Simulation summary

compound; case; functional; remark; stable charge with the Fermi level at the CBM of monolayer WSe2 [e]
a Se vacancy with added F near the interface of amorphous HfO2 on monolayer WSe2; 1.6 Å into the monolayer WSe2 from interface 1; TASK; "one site in one model; shallow levels aren't counted; includes a wider rearrangement of the stack; its depth differs with its charge"; -2